First-principles data

* wurtzite Al0.67Sc0.33N(0001) film sandwiched between two Mo(110) electrodes under short-circuit boundary conditions, 8 cation planes thick, ordered alloy with zigzag chains of the rarer cation, bcc Mo strained to fit the film, abrupt single-domain model, with 1/3 H added for each outermost cation at its top interface: RPBE on r²SCAN+rVV10 geometries (remark: not checked against measurements) difference between the polarities in the two interfaces' mean electron barrier (polarized up minus down) -0.01 eV, energy difference between the polarities (polarized up minus down) -0.31 J/m²
* a shorted capacitor of polar (Pca21) ZrO2 (001) between Mo(110) electrodes, 8 cation planes thick, bcc Mo strained to fit the film, abrupt single-domain model, polarization counted from cubic fluorite, with 1/2 O added and 1/2 H added for each outermost cation at its top interface: LDA on r²SCAN+rVV10 geometries (remark: not checked against measurements) difference between the polarities in the two interfaces' mean electron barrier (polarized up minus down) 0.06 eV, energy difference between the polarities (polarized up minus down) -0.15 J/m²
* orthorhombic (Pca2_1) Hf0.5Zr0.5O2(001) ferroelectric capacitor with Ti-terminated TiN(111) electrodes at zero bias, 8 cation planes thick, ordered alloy, rock-salt TiN strained to fit the film, single domain, polarization counted from cubic fluorite, with Ge in place of all the outermost cations at its top interface: PBEsol on r²SCAN+rVV10 geometries (remark: not checked against measurements; an interface reacted) difference between the polarities in the two interfaces' mean electron barrier (polarized up minus down) -0.04 eV, energy difference between the polarities (polarized up minus down) -0.88 J/m²
* capacitor at V = 0 (film: wurtzite Al0.67Sc0.33N (0001), both electrodes: TiN (111) with Ti termination), 8 cation planes thick, ordered alloy with zigzag chains of the rarer cation, rock-salt TiN strained to fit the film, abrupt single-domain model, with Ta in place of the metal of the electrode's first plane at its top interface: TASK on r²SCAN+rVV10 geometries (remark: not checked against measurements; the electrode is strained by up to 5.6%; an electrode reconstructed) difference between the polarities in the two interfaces' mean electron barrier (polarized up minus down) -0.15 eV
* short-circuited Pt(111)/Hf0.5Zr0.5O2(111)/Pt(111) capacitor with the film in the ferroelectric Pca2_1 phase, 6 cation planes thick, ordered alloy, fcc Pt strained to fit the film, abrupt single-domain model, polarization counted from cubic fluorite, with Y in place of all the outermost cations and 1/2 O removed for each outermost cation at its top interface: RPBE on r²SCAN+rVV10 geometries (remark: not checked against measurements; an electrode reconstructed) difference between the polarities in the two interfaces' mean electron barrier (polarized up minus down) -0.33 eV, energy difference between the polarities (polarized up minus down) -0.15 J/m²
* MFM capacitor at V = 0 (film: Pca21 Hf0.5Zr0.5O2 (111), both electrodes: Ru (0001)), 6 cation planes thick, ordered alloy, hcp Ru strained to fit the film, single domain, polarization counted from cubic fluorite, with Ga in place of all the outermost cations and 1/2 O removed for each outermost cation at its top interface: PBEsol on r²SCAN+rVV10 geometries (remark: not checked against measurements; an interface reacted) difference between the polarities in the two interfaces' mean electron barrier (polarized up minus down) 0.15 eV, energy difference between the polarities (polarized up minus down) -0.64 J/m²
* MFM capacitor at V = 0 (film: Pca21 ZrO2 (001), both electrodes: W (110)), 8 cation planes thick, bcc W strained to fit the film, abrupt single-domain model, polarization counted from cubic fluorite, with 1/2 O removed and 1/2 F added for each outermost cation at its top interface: LDA on r²SCAN+rVV10 geometries (remark: not checked against measurements) difference between the polarities in the two interfaces' mean electron barrier (polarized up minus down) -0.09 eV, energy difference between the polarities (polarized up minus down) -0.10 J/m²
* MFM capacitor at V = 0 (film: Pca21 Hf0.5Zr0.5O2 (001), both electrodes: Mo (110)), 8 cation planes thick, ordered alloy, bcc Mo strained to the oxide's in-plane lattice, abrupt single-domain model, P relative to fluorite (cubic), top Mo electrode with its interface plane replaced by Al: PBEsol on r²SCAN+rVV10 geometries (remark: not checked against measurements; an electrode reconstructed) difference between the polarities in the two interfaces' mean electron barrier (polarized up minus down) -0.31 eV, energy difference between the polarities (polarized up minus down) 0.41 J/m²